Relaxed structures from a DFT study of interstitial O near the interface of SiO2 on 4H-SiC(11-20)

They can include metastable forms and reference structures, such as a clean host or a free molecule. Learned potentials proposed many of the starting structures, and made any amorphous part.

A periodic cell (C80H4O58Si106, charge -1, net moment 1 μB), relaxed in r2SCAN:
248
Lattice="10.6618 0 0 0 10.0772 0 0.455 0.5969 26.1351" pbc="T T T"
C 8.13 2.095 0.478
Si 2.852 0.132 0.593
Si 8.165 0.189 0.608
C 2.854 2.057 0.569
C 4.587 7.057 0.642
Si 6.378 7.605 0.643
C 6.465 9.499 0.568
Si 4.599 5.168 0.71
C 10.083 7.19 0.687
C 1.133 9.486 0.707
Si 1.049 2.611 0.759
Si 6.357 2.702 0.753
C 0.961 4.504 0.763
C 6.363 4.574 0.8
Si 9.948 5.322 0.765
Si 1.208 7.64 0.855
Si 5.502 0.132 2.136
Si 9.044 2.705 2.12
C 9.069 9.626 2.071
Si 0.175 0.144 2.166
C 0.146 2.029 2.242
C 5.491 2.02 2.243
Si 3.726 2.651 2.178
C 3.712 4.534 2.228
C 9.049 4.593 2.246
C 7.297 7.091 2.204
Si 3.754 7.694 2.235
Si 9.081 7.742 2.184
C 3.736 9.598 2.157
Si 1.936 5.136 2.279
Si 7.272 5.203 2.301
C 2.016 7.004 2.339
Si 8.186 0.151 3.587
Si 2.867 0.153 3.71
C 2.818 2.046 3.727
C 8.159 2.046 3.687
C 9.951 7.069 3.732
C 1.129 9.576 3.671
C 6.405 9.604 3.707
Si 1.025 2.657 3.79
Si 6.38 2.658 3.782
C 1.036 4.536 3.807
C 6.369 4.556 3.807
Si 4.596 5.187 3.782
Si 9.924 5.168 3.799
C 4.632 7.09 3.769
Si 1.071 7.691 3.79
Si 6.404 7.724 3.762
C 9.223 9.486 4.947
Si 0.263 0.126 5.205
Si 5.499 0.164 5.298
C 0.136 2.017 5.314
C 5.485 2.066 5.327
Si 8.985 2.594 5.349
Si 3.698 2.677 5.294
C 9.022 4.541 5.331
C 3.692 4.571 5.315
Si 1.915 5.195 5.337
Si 7.25 5.199 5.344
C 1.928 7.095 5.338
C 7.264 7.103 5.312
Si 3.711 7.732 5.307
Si 9.053 7.666 5.272
C 3.709 9.619 5.279
O 8.586 0.347 5.793
Si 2.802 0.173 6.837
C 2.792 2.068 6.837
C 9.905 7.107 6.85
C 1.017 9.619 6.831
Si 1.005 2.676 6.861
Si 6.3 2.761 6.904
C 1.015 4.572 6.87
C 6.32 4.631 6.879
Si 4.555 5.236 6.863
Si 9.9 5.206 6.866
C 4.566 7.117 6.852
Si 1.018 7.733 6.866
Si 6.349 7.744 6.852
C 6.264 9.604 6.881
C 8.044 2.243 6.992
Si 7.871 0.376 7.263
Si 5.439 0.194 8.425
C 5.414 2.093 8.43
C 10.764 2.086 8.415
Si 3.65 2.704 8.395
C 3.667 4.593 8.401
C 9.019 4.639 8.433
Si 1.894 5.222 8.412
Si 7.231 5.243 8.414
C 1.897 7.117 8.406
C 7.234 7.13 8.4
Si 3.674 7.748 8.386
Si 9.016 7.752 8.396
C 3.65 9.633 8.406
Si 10.766 10.26 8.386
Si 8.992 2.77 8.46
C 9.016 9.617 8.458
C 2.759 2.08 9.928
Si 4.563 5.225 9.937
C 4.567 7.115 9.913
C 9.904 7.135 9.949
Si 1.007 7.76 9.938
Si 6.342 7.753 9.938
C 0.988 9.649 9.948
Si 2.759 10.263 9.937
Si 8.081 10.278 9.949
C 8.101 2.099 9.986
Si 0.988 2.708 9.964
Si 6.322 2.708 9.965
C 1.01 4.598 9.961
C 6.341 4.599 9.955
Si 9.904 5.253 9.956
C 6.307 9.628 9.975
Si 3.683 7.738 11.44
C 5.42 2.085 11.514
C 10.75 2.104 11.536
Si 3.646 2.699 11.455
Si 8.981 2.718 11.507
C 3.676 4.583 11.48
C 9.018 4.607 11.489
Si 1.91 5.233 11.492
Si 7.24 5.232 11.485
C 1.907 7.128 11.475
C 7.262 7.125 11.465
Si 9.029 7.768 11.482
C 3.647 9.626 11.482
C 8.977 9.651 11.502
Si 5.415 10.264 11.493
Si 10.753 10.28 11.492
C 2.713 2.057 12.94
C 4.629 7.059 12.917
C 8.06 2.071 13.041
C 6.358 4.593 13.044
Si 4.578 5.182 13.019
Si 9.93 5.258 12.997
C 9.933 7.139 13.032
Si 1.051 7.768 13.024
Si 6.364 7.765 12.969
C 0.974 9.643 13.036
C 6.284 9.654 13.03
Si 2.739 10.253 13.011
Si 8.062 10.251 13.029
Si 0.997 2.746 13.081
Si 6.307 2.708 13.066
C 1.061 4.644 13.071
Si 3.837 7.702 14.412
Si 3.543 2.615 14.462
Si 8.953 2.754 14.478
C 9.017 4.634 14.512
Si 7.265 5.323 14.519
C 2.055 7.228 14.547
C 7.242 7.182 14.521
C 3.7 9.544 14.506
C 8.965 9.581 14.514
Si 10.676 10.236 14.539
C 5.33 2.061 14.596
C 10.7 2.058 14.611
C 3.703 4.521 14.61
Si 1.971 5.349 14.615
Si 9.001 7.727 14.555
Si 5.427 10.242 14.61
H 8.483 9.952 15.426
H 2.846 2.109 15.66
O 4.735 7.278 15.753
O 3.041 9.493 15.837
O 5.448 2.718 15.911
O 6.413 5.031 15.886
O 0.943 5.082 15.851
Si 9.997 5.338 15.943
O 9.678 6.947 15.888
O 0.545 9.486 15.896
O 6.169 9.483 15.875
O 8.439 2.365 16.009
O 0.331 2.454 16.019
Si 4.964 4.31 16.005
Si 6.272 7.835 15.984
Si 1.765 8.422 15.973
Si 9.682 2.828 16.971
O 9.597 4.447 17.256
O 4.33 4.638 17.446
O 6.921 7.488 17.439
O 1.653 7.6 17.353
O 9.7 2.073 18.366
Si 1.746 7.781 18.948
Si 7.168 8.131 18.914
Si 4.551 4.259 18.989
O 8.619 8.872 18.955
O 3.333 7.998 19.209
O 5.868 9.076 19.158
O 4.037 2.77 19.261
O 6.121 4.315 19.35
O 0.655 8.918 19.352
O 3.669 10.397 19.624
O 1.407 6.466 19.842
Si 9.318 2.095 19.929
O 3.734 5.263 19.931
Si 4.411 9.009 19.852
Si 9.849 9.193 19.986
O 7.762 2.43 20.15
O 7.205 7.085 20.139
Si 3.307 1.733 20.231
O 1.722 2.023 20.232
O 9.694 0.639 20.473
Si 6.88 3.684 20.635
O 10.159 3.182 20.77
Si 2.458 5.691 20.814
Si 0.993 2.97 21.321
O 7.759 4.852 21.3
O 1.714 4.409 21.435
O 9.738 8.353 21.351
O 4.607 8.63 21.409
Si 7.187 6.333 21.571
O 5.812 3.246 21.742
O 3.734 1.775 21.785
O 3.025 6.606 22.029
O 5.664 6.325 22.132
Si 4.429 7.346 22.377
Si 5.02 2.192 22.654
O 8.119 6.978 22.72
O 1.045 2.263 22.785
Si 9.008 8.324 22.787
O 5.929 0.908 22.943
O 8.014 9.561 23.063
Si 7.226 0.641 23.879
O 8.095 2.018 23.883
O 4.464 7.863 23.899
O 10.167 8.242 23.918
O 4.559 2.874 24.028
O 10.07 3.746 24.021
Si 0.886 3.106 24.158
O 2.253 3.994 24.326
O 7.615 4.548 24.406
Si 8.666 3.288 24.719
Si 3.666 3.643 25.118
O 6.504 10.44 25.332
O 7.484 7.393 25.445
Si 4.005 8.326 25.367
Si 10.336 8.954 25.357
O 3.917 9.965 25.447
O 9.174 10.095 25.402
O 4.346 5.074 25.518
Si 7.794 5.768 25.493
O 1.001 9.931 25.485
O 0.785 2.428 25.625
H 6.035 2.862 25.728
O 9.404 5.611 25.662
O 2.514 7.715 25.67
H 1.946 5.503 26.033

A periodic cell (C80H4O58Si106, charge -2), relaxed in r2SCAN:
248
Lattice="10.6618 0 0 0 10.0772 0 0.455 0.5969 26.1351" pbc="T T T"
C 8.102 2.116 0.503
Si 2.806 0.158 0.613
C 2.822 2.083 0.575
C 4.552 7.081 0.647
C 6.42 9.521 0.601
Si 8.121 0.211 0.702
Si 4.57 5.192 0.717
C 10.049 7.225 0.713
Si 6.344 7.625 0.656
C 1.084 9.519 0.728
Si 1.019 2.642 0.769
Si 6.328 2.726 0.763
C 0.934 4.536 0.765
C 6.336 4.598 0.803
Si 9.92 5.355 0.776
Si 1.174 7.674 0.879
Si 9.021 2.731 2.133
Si 0.13 0.173 2.206
Si 5.449 0.152 2.156
C 5.46 2.041 2.243
C 0.12 2.059 2.248
Si 3.696 2.673 2.187
C 3.684 4.556 2.228
C 7.27 7.11 2.203
Si 3.716 7.716 2.249
Si 9.05 7.773 2.22
C 3.676 9.621 2.177
C 9.017 9.66 2.204
C 9.027 4.623 2.251
Si 1.91 5.171 2.288
Si 7.249 5.227 2.304
C 1.98 7.04 2.354
Si 2.799 0.169 3.744
C 2.795 2.065 3.731
C 8.131 2.082 3.696
C 9.915 7.118 3.748
C 1.027 9.613 3.723
C 6.362 9.617 3.703
Si 8.134 0.19 3.753
Si 1.012 2.692 3.795
Si 6.353 2.684 3.779
C 1.02 4.571 3.807
C 6.348 4.574 3.799
Si 4.577 5.207 3.783
Si 9.911 5.217 3.802
C 4.608 7.104 3.76
Si 1.039 7.722 3.834
Si 6.373 7.734 3.759
Si 0.147 0.189 5.281
Si 5.466 0.166 5.275
C 0.124 2.075 5.304
C 5.469 2.064 5.304
Si 3.691 2.695 5.296
Si 9.015 2.693 5.278
C 3.691 4.582 5.309
C 9.012 4.56 5.303
Si 1.911 5.224 5.349
Si 7.247 5.211 5.332
C 1.917 7.11 5.35
C 7.245 7.106 5.284
Si 3.687 7.725 5.315
Si 9.019 7.721 5.297
C 3.706 9.617 5.266
C 9.017 9.627 5.287
C 1.083 9.704 6.736
Si 2.816 0.186 6.815
Si 8.107 0.192 6.837
C 2.819 2.078 6.831
C 8.128 2.082 6.817
Si 9.905 5.19 6.845
C 9.867 7.028 6.757
C 4.605 7.105 6.83
Si 6.379 7.728 6.848
C 6.34 9.618 6.812
Si 1.02 2.675 6.872
Si 6.361 2.694 6.853
C 1.029 4.561 6.866
C 6.361 4.581 6.861
Si 4.588 5.213 6.857
Si 0.985 7.77 6.951
C 5.481 2.057 8.393
C 10.796 2.054 8.406
Si 3.707 2.684 8.377
Si 9.03 2.678 8.387
C 3.718 4.553 8.391
C 9.025 4.565 8.394
Si 1.941 5.186 8.407
Si 7.263 5.228 8.398
C 2.024 7.023 8.4
C 7.27 7.114 8.38
Si 3.717 7.711 8.378
Si 9.125 7.772 8.389
O 10.807 8.398 8.395
C 3.685 9.614 8.377
C 8.899 9.707 8.38
Si 5.463 10.238 8.379
Si 10.794 10.163 8.394
C 2.812 2.073 9.907
C 8.122 2.08 9.946
Si 1.016 2.677 9.945
Si 6.355 2.694 9.943
C 6.367 4.58 9.941
Si 4.593 5.21 9.927
Si 9.911 5.186 9.946
C 4.612 7.101 9.915
Si 6.385 7.728 9.913
Si 0.984 7.772 9.852
C 6.335 9.619 9.939
Si 2.808 10.261 9.942
Si 8.103 10.265 9.925
C 1.034 4.562 9.952
C 9.874 7.022 10.021
C 1.072 9.714 10.05
Si 3.673 2.69 11.436
Si 3.69 7.713 11.427
C 5.449 2.069 11.495
C 10.767 2.096 11.54
Si 8.999 2.69 11.483
C 3.698 4.569 11.47
C 9.026 4.557 11.488
Si 1.926 5.23 11.473
Si 7.26 5.209 11.473
C 1.922 7.114 11.461
C 7.271 7.105 11.469
Si 9.044 7.722 11.485
C 3.694 9.605 11.481
C 9.01 9.623 11.47
Si 5.445 10.249 11.47
Si 10.795 10.279 11.511
C 2.734 2.038 12.923
C 4.643 7.039 12.917
C 8.08 2.039 13.022
Si 6.33 2.688 13.048
C 6.375 4.571 13.038
Si 4.594 5.166 13.006
Si 9.947 5.233 12.982
C 9.951 7.114 13.045
Si 1.073 7.745 13.003
Si 6.375 7.74 12.961
C 6.31 9.63 13.011
Si 2.763 10.232 12.998
Si 8.091 10.22 12.999
Si 1.016 2.734 13.069
C 1.081 4.628 13.066
C 0.998 9.623 13.06
Si 3.561 2.595 14.441
Si 3.85 7.682 14.406
Si 8.972 2.729 14.456
C 9.033 4.61 14.504
Si 7.282 5.302 14.508
C 7.259 7.162 14.519
C 3.721 9.524 14.497
C 8.987 9.559 14.497
Si 10.699 10.216 14.543
C 5.349 2.04 14.58
C 10.719 2.038 14.608
C 3.718 4.501 14.601
Si 1.983 5.332 14.604
C 2.07 7.211 14.55
Si 9.021 7.705 14.551
Si 5.448 10.222 14.59
H 8.486 9.94 15.394
H 2.868 2.088 15.643
O 0.957 5.064 15.847
O 4.749 7.266 15.757
O 3.051 9.486 15.826
O 5.469 2.699 15.898
O 6.429 5.014 15.881
Si 10.009 5.317 15.931
O 9.682 6.925 15.899
O 0.55 9.472 15.916
O 6.192 9.468 15.862
O 8.447 2.342 15.99
O 0.34 2.435 16.024
Si 4.98 4.29 15.985
Si 6.287 7.819 15.973
Si 1.777 8.411 15.961
Si 9.682 2.812 16.954
O 9.605 4.429 17.249
O 4.349 4.62 17.434
O 6.924 7.484 17.444
O 1.664 7.603 17.357
O 9.673 2.066 18.36
Si 1.734 7.788 18.946
Si 7.161 8.128 18.914
Si 4.555 4.272 18.981
O 8.607 8.879 18.975
O 3.315 8.018 19.232
O 5.861 9.073 19.161
O 4.019 2.796 19.282
O 6.122 4.318 19.359
O 0.639 8.918 19.364
O 3.687 10.418 19.623
O 1.399 6.469 19.839
Si 9.311 2.109 19.924
O 3.745 5.297 19.91
Si 4.406 9.02 19.858
Si 9.837 9.206 20
O 7.193 7.088 20.148
Si 3.301 1.743 20.241
O 1.713 2.009 20.243
O 7.759 2.442 20.175
O 9.691 0.657 20.479
O 10.163 3.203 20.749
Si 6.871 3.695 20.652
Si 2.465 5.702 20.799
Si 0.989 2.98 21.316
O 7.742 4.866 21.325
O 1.736 4.407 21.413
O 9.723 8.386 21.378
O 4.6 8.649 21.419
Si 7.174 6.35 21.587
O 3.722 1.778 21.797
O 5.795 3.258 21.75
O 3.018 6.616 22.02
O 5.653 6.351 22.155
Si 4.412 7.367 22.39
Si 5.001 2.209 22.67
O 8.107 7.002 22.731
O 1.021 2.292 22.788
Si 8.988 8.353 22.812
O 5.913 0.93 22.968
O 7.993 9.585 23.103
Si 7.203 0.667 23.915
O 8.083 2.034 23.905
O 4.418 7.892 23.907
O 10.137 8.284 23.949
O 4.53 2.9 24.034
O 10.044 3.77 24.03
Si 0.862 3.134 24.165
O 2.23 4.021 24.324
O 7.597 4.566 24.419
Si 8.647 3.306 24.745
Si 3.638 3.668 25.129
O 7.448 7.417 25.448
Si 3.966 8.353 25.383
Si 10.306 8.983 25.396
O 6.48 10.47 25.361
O 4.321 5.098 25.518
Si 7.768 5.794 25.502
O 0.97 9.961 25.495
O 3.877 9.993 25.464
O 9.147 10.118 25.5
O 0.761 2.456 25.629
H 6.017 2.891 25.728
O 9.38 5.648 25.665
O 2.474 7.749 25.685
H 1.919 5.533 26.034

A periodic cell (C80H4O58Si106, charge +2), relaxed in r2SCAN:
248
Lattice="10.6618 0 0 0 10.0772 0 0.455 0.5969 26.1351" pbc="T T T"
C 8.123 2.154 0.493
Si 2.828 0.196 0.589
C 2.845 2.115 0.567
C 4.575 7.114 0.633
Si 6.363 7.661 0.625
C 6.443 9.557 0.579
Si 8.143 0.256 0.661
Si 1.042 2.674 0.744
Si 6.35 2.761 0.739
Si 4.591 5.225 0.691
Si 9.943 5.391 0.749
C 10.076 7.26 0.672
C 1.108 9.553 0.719
C 0.954 4.569 0.758
C 6.355 4.632 0.793
Si 1.198 7.706 0.837
Si 5.47 0.189 2.125
Si 9.041 2.775 2.096
Si 9.069 7.815 2.138
Si 0.148 0.214 2.183
C 0.14 2.098 2.244
C 5.481 2.077 2.239
Si 3.717 2.706 2.159
C 3.704 4.59 2.224
C 7.298 7.146 2.189
Si 3.748 7.751 2.212
C 3.698 9.654 2.171
C 9.035 9.704 2.182
C 9.048 4.661 2.252
Si 1.933 5.203 2.259
Si 7.268 5.261 2.279
C 2.012 7.072 2.327
Si 2.83 0.204 3.719
Si 8.137 0.265 3.691
C 2.814 2.096 3.726
C 8.147 2.145 3.688
C 4.655 7.133 3.742
C 9.946 7.157 3.67
Si 6.409 7.769 3.724
C 1.054 9.647 3.733
C 6.383 9.653 3.697
Si 1.033 2.721 3.768
Si 6.365 2.724 3.757
C 1.032 4.606 3.804
C 6.368 4.612 3.804
Si 4.595 5.234 3.761
Si 9.93 5.255 3.783
Si 1.074 7.76 3.765
Si 9.01 7.863 5.098
C 9.021 9.717 5.228
Si 0.164 0.216 5.265
Si 5.493 0.193 5.258
C 0.147 2.096 5.308
C 5.485 2.085 5.303
Si 3.706 2.716 5.271
Si 9.026 2.695 5.269
C 3.696 4.603 5.31
C 9.031 4.609 5.345
Si 1.923 5.237 5.319
Si 7.253 5.236 5.33
C 2.012 7.133 5.279
C 7.291 7.138 5.305
Si 3.768 7.755 5.266
C 3.723 9.646 5.274
C 10.155 7.437 6.442
Si 2.852 0.219 6.818
Si 8.137 0.155 6.807
C 2.822 2.101 6.827
C 8.138 2.05 6.839
Si 6.359 2.688 6.847
Si 4.58 5.218 6.849
C 4.602 7.114 6.839
Si 6.376 7.737 6.845
Si 1.226 7.844 6.785
C 6.365 9.619 6.829
C 1.085 9.698 6.822
Si 1.032 2.678 6.855
C 1.007 4.593 6.879
C 6.358 4.584 6.869
Si 9.856 4.956 6.954
O 9.591 6.608 7.405
C 10.785 2.038 8.407
C 5.462 2.06 8.397
Si 8.992 2.603 8.423
Si 3.686 2.696 8.378
C 3.682 4.584 8.397
Si 1.903 5.214 8.41
Si 7.211 5.164 8.429
C 1.901 7.116 8.384
C 7.184 7.073 8.441
Si 3.702 7.729 8.378
C 9.033 9.536 8.358
C 3.694 9.618 8.378
Si 0.156 10.22 8.38
Si 5.47 10.24 8.378
C 8.971 4.459 8.483
Si 8.894 7.683 8.62
C 2.781 2.049 9.908
Si 4.56 5.19 9.946
C 4.552 7.083 9.929
Si 1.018 7.719 9.943
C 1.009 9.604 9.94
C 6.333 9.591 9.937
Si 2.791 10.232 9.921
Si 8.113 10.194 9.945
C 8.103 1.998 9.958
Si 1.004 2.671 9.955
Si 6.332 2.657 9.95
C 6.334 4.545 9.97
C 1.018 4.564 9.957
Si 9.898 5.154 9.979
C 9.903 7.064 10.016
Si 6.311 7.706 9.966
Si 3.648 2.667 11.442
C 5.422 2.039 11.501
C 10.761 2.058 11.528
Si 8.985 2.654 11.492
C 3.676 4.546 11.485
C 9.011 4.541 11.505
Si 1.909 5.194 11.501
Si 7.238 5.179 11.495
C 1.904 7.087 11.479
C 7.257 7.076 11.482
Si 3.675 7.697 11.457
Si 9.034 7.705 11.545
C 3.663 9.587 11.475
C 8.999 9.589 11.485
Si 5.429 10.225 11.478
Si 10.775 10.235 11.491
C 2.722 2.018 12.93
C 4.628 7.021 12.931
C 8.055 2.015 13.039
Si 6.312 2.67 13.025
Si 4.576 5.143 13.027
Si 9.931 5.204 13.021
Si 1.055 7.726 13.04
Si 6.368 7.705 12.996
C 0.985 9.602 13.031
C 6.295 9.6 13.014
Si 2.749 10.218 13.006
Si 8.075 10.197 13.023
Si 0.993 2.71 13.083
C 6.352 4.54 13.056
C 1.065 4.604 13.076
C 9.938 7.087 13.068
Si 3.853 7.652 14.443
Si 3.516 2.599 14.453
Si 8.957 2.709 14.487
C 9.02 4.586 14.524
Si 7.277 5.268 14.536
C 7.242 7.126 14.543
C 3.699 9.524 14.523
C 8.972 9.534 14.506
Si 10.683 10.199 14.54
C 5.335 1.998 14.644
C 10.705 2.017 14.607
C 3.706 4.48 14.616
Si 1.968 5.316 14.63
C 2.067 7.202 14.558
Si 9.004 7.676 14.592
Si 5.474 10.169 14.616
H 8.491 9.926 15.41
H 2.855 2.062 15.658
O 4.744 7.231 15.774
O 3.05 9.474 15.821
O 5.481 2.655 15.875
O 6.42 4.942 15.891
O 0.945 5.049 15.857
O 9.68 6.9 15.911
O 6.195 9.422 15.876
O 0.553 9.457 15.89
O 8.441 2.305 16.001
O 0.327 2.419 16.004
Si 4.949 4.287 16.027
Si 9.997 5.291 15.974
Si 6.289 7.774 16.03
Si 1.766 8.393 16.004
Si 9.679 2.768 16.987
O 9.59 4.388 17.262
O 4.31 4.575 17.449
O 1.652 7.576 17.368
O 6.942 7.427 17.462
O 9.697 2.012 18.369
Si 7.169 8.111 18.942
Si 4.542 4.266 19.026
Si 1.73 7.787 18.977
O 8.611 8.863 18.95
O 5.857 9.047 19.116
O 3.314 8.025 19.201
O 4.006 2.792 19.301
O 6.117 4.329 19.343
O 0.632 8.925 19.341
O 3.708 10.417 19.625
Si 4.414 9.011 19.848
Si 9.308 2.086 19.942
O 3.734 5.316 19.914
O 1.394 6.477 19.869
Si 9.831 9.193 19.994
O 7.756 2.446 20.134
O 1.705 1.984 20.247
O 7.199 7.092 20.181
Si 3.295 1.726 20.258
O 9.666 0.633 20.498
Si 6.877 3.697 20.635
O 10.161 3.186 20.751
Si 2.458 5.699 20.827
Si 0.99 2.965 21.315
O 7.753 4.855 21.323
O 1.739 4.391 21.419
O 9.714 8.349 21.355
O 4.624 8.621 21.396
Si 7.187 6.334 21.613
O 5.79 3.254 21.721
O 3.709 1.775 21.815
O 3.026 6.607 22.045
O 5.666 6.326 22.179
Si 4.43 7.354 22.382
Si 5.005 2.214 22.654
O 1.022 2.284 22.795
O 8.118 6.989 22.762
Si 8.997 8.346 22.794
O 5.918 0.934 22.956
O 8.011 9.584 23.103
Si 7.214 0.676 23.883
O 8.094 2.046 23.899
O 4.457 7.914 23.894
O 10.167 8.306 23.92
O 4.562 2.916 24.03
O 10.061 3.8 24.026
Si 0.873 3.147 24.149
O 2.24 4.037 24.328
O 7.602 4.585 24.412
Si 8.659 3.33 24.705
Si 3.66 3.695 25.096
Si 3.993 8.386 25.348
Si 10.336 9.019 25.346
O 6.498 10.495 25.349
O 7.476 7.45 25.444
O 4.334 5.125 25.514
Si 7.786 5.824 25.472
O 1.002 9.996 25.493
O 3.902 10.025 25.459
O 9.182 10.151 25.485
O 0.767 2.483 25.632
H 6.029 2.904 25.722
O 9.393 5.669 25.663
O 2.503 7.777 25.666
H 1.938 5.561 26.022

A periodic cell (C80H4O58Si106, charge +2), relaxed in r2SCAN:
248
Lattice="10.6618 0 0 0 10.0772 0 0.455 0.5969 26.1351" pbc="T T T"
C 8.123 2.14 0.494
Si 2.832 0.188 0.563
C 2.845 2.107 0.556
C 4.571 7.104 0.643
Si 6.361 7.65 0.632
C 6.444 9.544 0.578
Si 8.14 0.242 0.671
Si 1.044 2.672 0.72
Si 6.351 2.753 0.729
Si 4.591 5.216 0.683
C 10.07 7.251 0.721
C 1.108 9.538 0.68
C 0.953 4.567 0.752
C 6.355 4.623 0.786
Si 9.938 5.383 0.751
Si 1.194 7.696 0.861
Si 0.143 0.214 2.116
Si 5.48 0.18 2.114
Si 3.721 2.701 2.14
Si 9.036 2.76 2.092
C 3.706 9.647 2.147
C 0.14 2.094 2.221
C 5.482 2.067 2.23
C 3.7 4.584 2.216
C 9.042 4.648 2.245
C 7.285 7.134 2.204
Si 3.74 7.742 2.22
Si 9.06 7.799 2.201
C 9.039 9.688 2.198
Si 1.932 5.201 2.253
Si 7.262 5.25 2.274
C 1.999 7.07 2.365
C 1.066 9.641 3.642
Si 2.845 0.208 3.677
Si 8.147 0.219 3.715
C 2.814 2.097 3.713
C 8.15 2.109 3.693
Si 1.038 2.734 3.734
Si 6.368 2.711 3.747
Si 4.591 5.231 3.75
Si 6.396 7.751 3.742
C 6.395 9.634 3.688
C 1.031 4.611 3.798
C 6.359 4.6 3.792
Si 9.913 5.238 3.781
C 4.618 7.129 3.764
C 9.924 7.141 3.773
Si 1.035 7.752 3.796
Si 0.094 0.283 5.061
Si 5.537 0.193 5.239
Si 3.717 2.729 5.247
C 3.775 9.638 5.211
C 0.132 2.139 5.269
C 5.488 2.084 5.292
Si 8.998 2.722 5.262
C 3.697 4.616 5.302
C 9.014 4.593 5.312
Si 1.916 5.21 5.33
Si 7.237 5.226 5.321
C 7.26 7.125 5.305
Si 3.725 7.748 5.304
Si 9.034 7.738 5.303
C 9.049 9.641 5.296
C 1.904 7.174 5.381
C 1.274 9.932 6.401
Si 8.141 0.185 6.844
Si 3.028 0.271 6.755
C 2.843 2.132 6.812
C 8.137 2.072 6.826
Si 1.029 2.672 6.844
Si 6.354 2.695 6.848
C 4.584 7.112 6.844
Si 6.365 7.732 6.844
C 6.367 9.625 6.824
C 1.018 4.571 6.881
C 6.355 4.582 6.861
Si 4.583 5.215 6.855
Si 9.873 5.16 6.867
C 9.862 7.054 6.872
Si 0.98 7.438 6.966
O 0.724 9.2 7.395
C 10.796 1.998 8.395
C 5.468 2.057 8.394
Si 3.705 2.695 8.399
Si 8.995 2.667 8.394
C 9.013 4.548 8.409
C 3.7 4.57 8.4
Si 1.923 5.147 8.45
Si 7.23 5.192 8.411
C 7.226 7.089 8.395
Si 3.693 7.712 8.383
Si 8.986 7.695 8.429
C 3.659 9.612 8.357
C 8.945 9.597 8.433
Si 5.471 10.242 8.388
C 1.925 7.039 8.465
Si 10.638 10.233 8.664
C 2.788 2.048 9.909
C 8.112 2.048 9.941
C 4.57 7.092 9.915
C 9.905 7.081 9.946
Si 6.345 7.71 9.943
C 6.307 9.601 9.942
Si 2.779 10.239 9.936
Si 1.014 2.659 9.985
Si 6.336 2.678 9.961
C 1.014 4.54 9.966
C 6.35 4.565 9.95
Si 4.577 5.196 9.955
Si 9.902 5.181 9.952
Si 1.014 7.688 10
C 0.997 9.592 10.03
Si 8.065 10.234 9.982
C 5.434 2.051 11.498
C 10.762 2.058 11.537
Si 3.661 2.667 11.464
Si 8.989 2.676 11.496
C 3.686 4.547 11.48
C 9.022 4.562 11.48
Si 1.918 5.182 11.52
Si 7.243 5.192 11.494
C 1.914 7.076 11.502
C 7.26 7.089 11.464
Si 3.687 7.696 11.462
Si 9.029 7.715 11.502
C 3.652 9.587 11.47
C 8.982 9.605 11.494
Si 5.416 10.238 11.491
Si 10.758 10.241 11.573
C 2.724 2.019 12.935
C 4.631 7.022 12.925
C 8.071 2.031 13.021
C 6.364 4.555 13.041
Si 4.584 5.144 13.038
Si 9.936 5.214 13.009
C 9.936 7.097 13.035
Si 6.365 7.722 12.988
C 6.282 9.614 13.015
Si 2.748 10.218 13.025
Si 8.06 10.212 13.038
Si 1.006 2.709 13.103
Si 6.317 2.674 13.067
C 1.066 4.602 13.081
Si 1.056 7.721 13.065
C 0.983 9.599 13.073
Si 3.842 7.662 14.436
Si 3.552 2.58 14.471
Si 8.959 2.716 14.479
C 9.022 4.594 14.507
Si 7.274 5.283 14.529
C 7.244 7.142 14.526
C 3.702 9.507 14.512
C 8.967 9.542 14.511
C 5.342 2.021 14.598
C 10.706 2.019 14.623
C 3.71 4.481 14.615
Si 1.979 5.309 14.643
C 2.06 7.188 14.568
Si 9.001 7.684 14.571
Si 5.433 10.203 14.621
Si 10.678 10.201 14.579
H 8.473 9.912 15.419
H 2.844 2.058 15.654
O 4.744 7.241 15.762
O 3.034 9.469 15.826
O 5.451 2.675 15.902
O 0.943 5.033 15.859
O 6.421 4.981 15.883
O 9.687 6.904 15.884
O 0.537 9.442 15.923
O 6.185 9.443 15.865
O 8.429 2.318 15.99
O 0.317 2.421 16.022
Si 4.97 4.272 16.028
Si 9.998 5.293 15.959
Si 6.281 7.796 16.012
Si 1.766 8.386 16.009
Si 9.659 2.781 16.982
O 9.573 4.401 17.252
O 6.941 7.453 17.449
O 1.653 7.563 17.374
O 4.33 4.611 17.45
O 9.665 2.023 18.367
Si 7.169 8.112 18.933
Si 4.55 4.262 19.011
Si 1.734 7.769 18.977
O 8.615 8.859 18.963
O 5.859 9.046 19.136
O 3.318 8.001 19.219
O 4.024 2.78 19.28
O 6.124 4.32 19.352
O 0.64 8.908 19.357
O 3.693 10.401 19.62
Si 9.302 2.079 19.941
O 3.739 5.285 19.931
O 1.394 6.457 19.867
Si 4.41 9.002 19.852
Si 9.838 9.187 20
Si 3.299 1.724 20.234
O 1.711 1.994 20.229
O 7.75 2.425 20.167
O 7.202 7.083 20.169
O 9.681 0.63 20.496
Si 6.878 3.688 20.641
O 10.157 3.181 20.749
Si 2.458 5.684 20.825
Si 0.989 2.961 21.301
O 7.755 4.847 21.329
O 1.731 4.387 21.435
O 9.721 8.352 21.372
O 4.614 8.624 21.409
Si 7.183 6.327 21.598
O 5.795 3.256 21.74
O 3.711 1.77 21.796
O 3.021 6.596 22.047
O 5.663 6.322 22.171
Si 4.424 7.343 22.375
Si 5.001 2.203 22.641
O 1.022 2.272 22.783
O 8.106 6.98 22.761
Si 8.992 8.329 22.8
O 5.912 0.923 22.956
O 8.015 9.571 23.123
Si 7.207 0.666 23.879
O 8.095 2.031 23.903
O 4.446 7.881 23.902
O 10.144 8.262 23.949
O 4.552 2.893 24.027
O 10.062 3.792 24.029
Si 0.874 3.134 24.132
O 2.234 4.033 24.328
O 7.604 4.573 24.414
Si 8.66 3.317 24.699
Si 3.659 3.688 25.082
Si 3.987 8.364 25.349
O 7.47 7.444 25.449
Si 10.33 8.991 25.361
O 3.899 10.005 25.443
O 6.499 10.487 25.353
O 4.335 5.116 25.508
Si 7.787 5.819 25.464
O 1.014 9.953 25.462
O 9.199 10.142 25.507
O 0.774 2.465 25.617
H 6.029 2.896 25.713
O 9.395 5.678 25.657
O 2.505 7.75 25.702
H 1.932 5.563 26.016
